First-principles data

Task: estimate the transition-state theory on optB88-vdW//r2SCAN+rVV10 result for the reaction hexyne → C6H10(HO)* (in which the surface's Si-O bond parts, with what it took from the surface in brackets; hexyne = 3-hexyne) on amorphous SiO2 film surface with an areal OH density of 4.1/nm² (1.45 nm² slab cell, gas phase at 10 Pa) (remark: r2SCAN+rVV10 missed its lab check on sticking probabilities; one patch of a glass that a learned potential made; the slab has a lower form; with estimated vibrations).
Answer: common logarithm of the net per-site reaction rate in s⁻¹ at 150 °C, competition from other reactions ignored -12.6, common logarithm of the net per-site reaction rate in s⁻¹ at 250 °C, competition from other reactions ignored -10.4, common logarithm of the net per-site reaction rate in s⁻¹ at 350 °C, competition from other reactions ignored -8.9 and common logarithm of the net per-site reaction rate in s⁻¹ at 450 °C, competition from other reactions ignored -8.0

Task: estimate the DFT (r2SCAN) result for an O atom (bonded to 3 In and 1 Zn at 1.94 to 2.28 Å) in a-InGaZnO4 (low density, 4.75 g/cc) (melt-quench model no. 1, without defects) (remark: such values missed their lab check; a learned potential made the glass).
Answer: electric quadrupole coupling constant C_Q of the O-17 nucleus 3.27 MHz and quadrupolar asymmetry 0.76

Q: What does transition-state theory on optB88-vdW//r2SCAN+rVV10 give for the reaction Ru(tmm)(CO)3 → Ru(tmm)(CO)2* + CO* (Ru(tmm)(CO)3 = tricarbonyl(trimethylenemethane)ruthenium) at a full inhibitor layer of trichloro(propyl)silane (bound by Si(nPr)Cl3 → SiC3H7Cl2* + Cl*; 2.0 per nm²) on bare Cu(111) (1.48 nm² cell, gas at 10 Pa) (remark: not checked against measurements; a spectator ligand has slipped on or left its metal; the inhibitors move aside, over an unknown barrier; the product can fall back, so it assumes a further step that takes 1 s; with estimated vibrations)?
A: The common logarithm of the net per-site reaction rate in s⁻¹ at 150 °C, competition from other reactions ignored is -31.3, the common logarithm of the net per-site reaction rate in s⁻¹ at 250 °C, competition from other reactions ignored is -27.9 and the common logarithm of the net per-site reaction rate in s⁻¹ at 350 °C, competition from other reactions ignored is -25.5.

Q: What does harmonic transition-state theory on RPBE//rev-vdW-DF2 give for the reaction acac* + CH3OH* → Hacac* + CH3O* on Mo(111) (Hacac: acetylacetone (enol), acac: acetylacetonate) (remark: the saddle has no imaginary mode on a rigid slab)?
A: The lg(kf/s⁻¹) at 200 °C, site-normalised, unit coverages is 10.4, the lg(kf/s⁻¹) at 300 °C, site-normalised, unit coverages is 10.7, the lg(kf/s⁻¹) at 400 °C, site-normalised, unit coverages is 10.9 and the 300 °C reverse rate constant per site at unit coverages, log10(k/s⁻¹) is 12.4.

Q: What does r2SCAN on HSE06 geometries give for As on Si's site next to Pt on Si's site in diamond cubic Si in Fd-3m (charge -1, spin 1, about C3v symmetry, nucleus: Si with 1 Pt at 2.31 Å and 3 Si at 2.33 to 2.36 Å, 2.31 Å from the atom with the most spin, mean of 3 alike) (remark: the ground state is unsure; sensitive to the k-mesh)?
A: The net spin within the atom's Voronoi cell is 0.199 electrons.

Task: estimate the r2SCAN+rVV10 result for a single Al adatom on Ru(0001), with a quarter layer of O in hcp hollows (2×2) (without surface reaction) (remark: this method missed its lab check; the slab's magnetism may be an artefact).
Answer: atomic binding energy to the surface, referenced to the atom in vacuum (positive if bound) 4.10 eV

Task: estimate the r2SCAN+rVV10 result for Y-substituted wurtzite AlN (8.33% of all cation sites) with neighboring c-plane cation layers filled one by one (no external stress, supercell composition Al44Y4N48, one polar domain) (remark: this method missed its lab check).
Answer: piezoelectric coefficient d33 6.5 pm/V, piezoelectric coefficient d31 -2.7 pm/V, piezoelectric coefficient d15 -4.2 pm/V and d33,f of a substrate-clamped film along the c axis 4.67 pm/V